Simulation summary

| Formula | Space group | Method | Volume per atom [Å3/atom] |
|---|---|---|---|
| AlGa₂YN₄ | Pm, monoclinic | PBEsol | 13 |